Relaxed structures from a DFT study of these cases:
- bulk polar (Pca21) Hf0.5Zr0.5O2; ordered alloy, stress-free
- bulk rock-salt TiN; stress-free
- a shorted capacitor of polar (Pca21) Hf0.5Zr0.5O2 (001) between Ti-ended TiN(111) electrodes; 8 cation planes thick, ordered alloy, rock-salt TiN strained to fit the film, single domain

They can include metastable forms, forms that only their symmetry keeps from distorting, and reference structures, such as a clean host or a free molecule. Many lattices were held, and may come from another functional. Learned potentials proposed many of the starting structures, and made any amorphous part.

A periodic stack of film and electrode (6 Al, 21 Hf, 30 N, 93 O, 40 Ti and 21 Zr atoms), relaxed in r2SCAN+rVV10 with its third lattice vector free:
211
Lattice="5.2453 0 0 0.0046 15.1053 0 0.4468 1.6586 29.5639" pbc="T T T"
Hf 5.198 9.866 0.013
Zr 2.585 12.532 0.046
O 0.808 1.454 0.716
O 3.468 5.889 0.686
O 0.837 6.528 0.738
O 3.431 0.793 0.813
O 3.49 10.933 0.801
O 0.85 11.487 0.785
O 4.085 3.448 1.051
O 1.449 3.884 1.065
O 4.109 8.51 1.12
O 1.458 13.909 1.121
O 1.472 8.9 1.226
O 4.133 13.562 1.198
Hf 0.193 2.485 2.414
Zr 2.82 4.86 2.41
Hf 0.229 7.537 2.477
Zr 2.836 9.89 2.509
Hf 0.215 12.56 2.481
Zr 2.832 14.917 2.5
O 1.927 1.5 3.194
O 4.581 5.862 3.192
O 1.954 6.53 3.206
O 1.975 11.581 3.227
O 4.574 0.846 3.255
O 4.609 10.889 3.257
O 3.869 3.493 3.658
O 1.228 3.857 3.665
O 3.899 8.508 3.717
O 3.895 13.546 3.743
O 1.24 13.927 3.724
O 1.255 8.892 3.756
Zr 2.502 2.485 4.967
Hf 5.125 4.836 4.959
Zr 2.505 7.515 5.012
Hf 5.132 9.869 5.022
Zr 2.511 12.558 5.026
Hf 5.125 14.911 5.007
O 3.364 0.784 5.71
O 0.751 1.482 5.735
O 3.38 5.815 5.697
O 0.743 6.513 5.732
O 3.374 10.85 5.727
O 0.75 11.549 5.759
O 4.092 3.466 6.225
O 1.446 3.858 6.225
O 4.085 8.497 6.271
O 1.444 8.885 6.281
O 4.087 13.539 6.278
O 1.442 13.927 6.269
Hf 0.216 2.503 7.507
Zr 2.837 4.843 7.511
Hf 0.221 7.533 7.533
Zr 2.838 9.878 7.547
Hf 0.218 12.573 7.541
Zr 2.839 14.921 7.537
O 1.97 1.523 8.226
O 1.976 6.552 8.232
O 1.974 11.588 8.246
O 4.601 0.814 8.252
O 4.598 5.848 8.251
O 4.601 10.883 8.273
O 3.902 3.479 8.771
O 1.259 3.871 8.773
O 3.908 8.511 8.805
O 1.261 8.902 8.814
O 3.906 13.548 8.807
O 1.264 13.939 8.802
Zr 2.509 2.489 10.048
Hf 5.132 4.841 10.041
Zr 2.506 7.527 10.067
Hf 5.125 9.874 10.071
Zr 2.508 12.556 10.07
Hf 5.127 14.907 10.056
O 3.366 0.775 10.752
O 0.736 1.495 10.766
O 3.378 5.822 10.757
O 0.746 6.529 10.791
O 3.368 10.848 10.774
O 0.74 11.563 10.796
O 4.089 3.473 11.303
O 1.446 3.864 11.305
O 4.081 8.506 11.343
O 1.441 8.899 11.349
O 4.087 13.538 11.345
O 1.439 13.929 11.331
Hf 0.22 2.508 12.566
Zr 2.846 4.85 12.579
Hf 0.225 7.558 12.598
Zr 2.842 9.875 12.618
Hf 0.227 12.578 12.604
Zr 2.849 14.894 12.591
O 1.983 1.523 13.235
O 4.59 0.823 13.321
O 4.613 5.863 13.307
O 1.969 6.55 13.313
O 4.613 10.874 13.316
O 1.984 11.598 13.292
O 3.929 3.487 13.818
O 1.277 3.87 13.825
O 3.916 8.507 13.88
O 1.269 8.902 13.902
O 3.919 13.54 13.89
O 1.275 13.954 13.864
Zr 2.549 2.451 15.044
Hf 5.175 4.875 15.09
Zr 2.519 7.487 15.143
Hf 5.116 9.904 15.13
Zr 2.495 12.543 15.144
Hf 5.124 14.921 15.124
O 0.731 1.54 15.749
O 3.349 5.728 15.753
O 3.304 10.783 15.793
O 0.666 11.652 15.795
O 3.345 15.866 15.842
O 0.732 6.555 15.931
O 4.151 3.478 16.338
O 1.489 3.823 16.348
O 4.026 8.47 16.422
O 1.383 13.983 16.398
O 1.403 8.929 16.456
O 4.014 13.551 16.457
Al 0.27 2.608 17.192
Al 2.898 4.597 17.18
Al 5.477 7.72 17.276
Al 2.844 9.766 17.287
Al 5.445 12.703 17.274
Al 2.815 14.808 17.258
O 2.924 5.906 18.432
O 2.906 3.277 18.53
O 5.5 4.569 18.552
Ti 3.745 1.624 19.592
Ti 3.763 7.556 19.646
Ti 1.161 15.142 19.622
Ti 1.202 3.147 19.726
Ti 1.185 6.022 19.658
Ti 1.178 9.107 19.684
Ti 3.81 10.608 19.688
Ti 1.197 12.114 19.696
Ti 3.829 13.645 19.658
Ti 3.859 4.595 19.773
N 2.03 1.546 20.741
N 2.064 13.65 20.744
N 4.664 15.172 20.723
N 4.658 3.058 20.825
N 4.674 6.133 20.825
N 2.038 7.609 20.778
N 4.668 9.094 20.766
N 2.078 10.602 20.785
N 4.702 12.132 20.773
N 2.051 4.614 20.863
Ti 2.935 15.164 21.92
Ti 5.539 1.558 21.953
Ti 2.9 3.062 22.016
Ti 5.541 4.609 22.04
Ti 2.919 6.116 22.018
Ti 5.552 7.606 21.984
Ti 2.936 9.108 21.994
Ti 5.565 10.61 21.976
Ti 2.939 12.131 21.964
Ti 5.559 13.663 21.951
N 3.786 1.564 23.199
N 1.159 3.075 23.229
N 3.786 4.595 23.247
N 3.806 7.612 23.242
N 1.179 9.111 23.238
N 3.809 10.611 23.212
N 1.19 12.125 23.193
N 3.811 13.647 23.174
N 1.178 15.163 23.187
N 1.178 6.114 23.251
Ti 2.039 1.563 24.44
Ti 4.676 12.123 24.43
Ti 2.064 13.657 24.412
Ti 4.647 15.167 24.413
Ti 4.68 3.077 24.465
Ti 2.046 4.585 24.491
Ti 4.665 6.102 24.502
Ti 2.052 7.614 24.493
Ti 4.681 9.114 24.497
Ti 2.073 10.619 24.455
N 5.507 1.571 25.647
N 2.96 12.147 25.593
N 5.584 13.643 25.577
N 2.909 15.155 25.6
N 2.9 3.076 25.66
N 5.57 4.605 25.683
N 2.946 6.085 25.722
N 5.533 7.622 25.696
N 2.924 9.118 25.676
N 5.545 10.621 25.667
Ti 1.237 12.132 26.69
Ti 3.841 13.645 26.666
Ti 1.171 15.174 26.703
Ti 3.699 1.553 26.767
Ti 1.107 3.084 26.792
Ti 3.845 4.534 26.776
Ti 1.199 6.132 26.766
Ti 3.804 7.608 26.818
Ti 1.202 9.124 26.833
Ti 3.753 10.652 26.806
O 4.752 12.225 27.878
O 2.127 13.677 27.865
O 4.657 2.936 28.034
O 1.882 16.601 28.045
O 4.542 15.188 28.101
O 1.887 10.719 28.15
Zr 2.988 4.088 29.51
Hf 5.61 6.58 29.535
Zr 2.962 9.16 29.511
Hf 5.528 16.648 29.476

A periodic stack of film and electrode (6 Al, 21 Hf, 30 N, 93 O, 40 Ti and 21 Zr atoms), relaxed in r2SCAN+rVV10 with its third lattice vector free:
211
Lattice="5.2453 0 0 0.0046 15.1053 0 0.0361 5.7838 29.6441" pbc="T T T"
Al 2.157 12.127 0.033
Al 4.93 0.345 0.349
Al 2.376 7.714 0.399
Al 4.944 9.88 0.44
O 1.786 6.088 0.731
O 3.395 10.903 0.717
O 1.123 1.121 0.916
O 3.706 1.529 0.892
O 0.772 11.242 0.959
O 1.699 3.578 1.061
O 3.897 8.367 1.122
O 4.516 4.361 1.175
O 1.171 8.771 1.161
O 4.386 14.077 1.225
O 1.849 13.469 1.255
Hf 0.095 2.662 2.324
Zr 2.737 4.974 2.336
Zr 2.706 15.067 2.336
Hf 0.16 12.74 2.374
Zr 2.593 10.155 2.477
Hf 0.033 7.717 2.638
O 4.332 6.094 3.249
O 1.765 6.678 3.234
O 4.375 11.095 3.216
O 4.426 1.048 3.271
O 1.773 1.619 3.271
O 1.73 11.644 3.413
O 3.792 3.615 3.613
O 1.13 4.06 3.582
O 3.713 8.743 3.694
O 3.739 13.728 3.692
O 1.122 14.107 3.665
O 1.07 9.069 3.752
Zr 2.398 2.62 4.912
Hf 5.024 4.985 4.924
Hf 5.008 15.114 4.927
Zr 2.395 7.674 4.987
Hf 4.993 10.146 4.988
Zr 2.403 12.8 5.007
O 3.289 6.023 5.726
O 0.625 6.674 5.727
O 0.65 1.633 5.772
O 3.273 11.1 5.763
O 0.643 11.729 5.831
O 3.291 16.11 5.765
O 3.998 3.674 6.203
O 1.345 4.026 6.176
O 3.999 8.731 6.235
O 1.36 9.052 6.256
O 3.991 13.756 6.264
O 1.34 14.117 6.257
Hf 0.092 2.673 7.481
Zr 2.708 5.02 7.474
Hf 0.095 7.73 7.485
Zr 2.706 10.095 7.509
Hf 0.097 12.78 7.538
Zr 2.722 15.117 7.516
O 1.829 6.716 8.249
O 1.834 1.692 8.254
O 4.451 6.078 8.269
O 4.463 11.107 8.307
O 1.841 11.77 8.29
O 4.451 16.146 8.32
O 3.762 3.687 8.744
O 1.123 4.05 8.741
O 3.769 8.727 8.781
O 1.122 9.078 8.794
O 3.772 13.76 8.813
O 1.132 14.134 8.812
Zr 2.404 2.647 10.028
Hf 5.021 5.04 9.988
Zr 2.402 7.717 10.021
Hf 5.014 10.07 10.038
Zr 2.389 12.768 10.069
Hf 4.989 15.101 10.068
O 3.295 6.059 10.789
O 0.671 6.675 10.849
O 3.285 11.074 10.824
O 0.655 11.72 10.815
O 0.618 16.783 10.767
O 3.287 16.123 10.884
O 3.981 3.701 11.247
O 1.337 4.04 11.286
O 4.007 8.705 11.337
O 1.366 9.065 11.338
O 1.317 14.111 11.345
O 3.958 13.746 11.369
Hf 0.074 2.709 12.514
Zr 2.72 5.041 12.527
Hf 0.148 7.734 12.575
Zr 2.758 10.073 12.588
Hf 0.102 12.735 12.57
Zr 2.689 15.059 12.692
O 1.761 16.799 13.178
O 4.476 6.097 13.394
O 1.845 6.686 13.419
O 4.513 11.035 13.379
O 1.859 11.746 13.36
O 4.341 16.279 13.57
O 3.812 3.71 13.732
O 1.191 4.006 13.825
O 1.049 14.118 13.845
O 3.859 8.672 13.894
O 1.233 9.082 13.9
O 3.847 13.612 13.88
Zr 2.493 17.564 14.944
Hf 5.078 4.982 15.03
Hf 5.02 10.014 15.125
Zr 2.318 12.867 15.11
Zr 2.43 7.722 15.162
Hf 4.726 15.063 15.178
O 3.699 11.367 16.043
O 0.885 16.471 15.98
O 3.813 3.85 16.148
O 1.135 6.287 16.089
O 3.771 6.362 16.14
O 1.056 11.393 16.089
O 0.881 13.864 16.341
O 1.2 3.757 16.356
O 1.12 8.852 16.428
O 3.787 8.872 16.421
O 3.654 16.489 16.469
O 3.615 13.835 16.59
Zr 2.145 15.265 17.221
Zr 2.469 5.084 17.42
Hf 5.109 7.454 17.383
Hf 4.995 12.42 17.424
Hf 5.034 17.837 17.425
Zr 2.455 10.171 17.536
O 0.658 10.806 18.667
O 3.308 12.056 18.688
O 0.736 16.49 18.702
O 3.315 18.166 18.679
O 0.617 13.63 18.877
O 3.212 15.141 18.958
Ti 4.108 4.596 19.95
Ti 1.465 6.147 19.969
Ti 4.142 10.607 20.021
Ti 1.587 18.182 19.991
Ti 4.062 7.612 20.056
Ti 1.415 9.184 20.053
Ti 1.543 12.118 20.073
Ti 4.095 13.632 20.116
Ti 1.446 15.136 20.14
Ti 4.083 16.66 20.079
N 2.36 4.604 21.12
N 4.968 6.11 21.096
N 2.31 7.638 21.101
N 5.012 18.179 21.115
N 4.944 9.114 21.167
N 2.363 10.618 21.199
N 4.993 12.13 21.187
N 2.352 13.642 21.225
N 4.956 15.149 21.218
N 2.358 16.662 21.181
Ti 0.581 4.599 22.288
Ti 3.211 6.098 22.31
Ti 0.604 7.603 22.325
Ti 3.213 9.122 22.336
Ti 3.229 18.199 22.321
Ti 0.578 10.624 22.388
Ti 3.219 12.126 22.395
Ti 0.627 13.643 22.403
Ti 3.25 15.16 22.386
Ti 0.62 16.68 22.356
N 4.103 4.603 23.546
N 1.466 6.105 23.556
N 4.085 7.609 23.577
N 1.473 9.117 23.598
N 4.102 10.621 23.62
N 1.484 12.125 23.627
N 4.102 13.638 23.624
N 1.483 15.159 23.612
N 4.11 16.681 23.585
N 1.488 18.196 23.558
Ti 4.972 6.103 24.805
Ti 2.339 7.603 24.819
Ti 4.946 9.094 24.848
Ti 2.379 10.625 24.849
Ti 2.353 16.666 24.803
Ti 4.942 18.192 24.804
Ti 2.355 19.713 24.764
Ti 4.985 12.14 24.864
Ti 2.359 13.644 24.881
Ti 4.982 15.16 24.856
N 3.226 6.091 26.018
N 0.594 7.602 26.031
N 3.23 9.118 26.029
N 0.594 10.613 26.031
N 0.595 16.689 26.018
N 3.227 18.186 25.957
N 0.595 19.7 25.991
N 3.238 12.121 26.08
N 0.629 13.661 26.055
N 3.245 15.178 26.071
Ti 1.544 18.19 27.001
Ti 1.401 6.1 27.119
Ti 4.08 7.584 27.143
Ti 1.529 9.125 27.104
Ti 1.454 15.167 27.148
Ti 4.081 19.683 27.128
Ti 4.143 10.635 27.211
Ti 1.438 12.139 27.176
Ti 4.147 13.608 27.198
Ti 4.113 16.697 27.155
O 4.953 6.021 28.278
O 2.374 13.7 28.326
O 4.99 15.25 28.368
O 5.001 12.004 28.469
Al 2.332 8.02 29.628
Al 0.633 10.611 29.616
